Calculated properties

r2SCAN+rVV10 run on NbRhP (Pnma) finished: cell volume per atom = 14.1 Å³/atom